Computed values

acetylacetone enol adsorbed on a bare Ir(111) slab, non-dissociative adsorption, θ = 0.98 nm⁻² by vdW-DF2 => d_min(O_ads-Ir_surf) 2.12 angstrom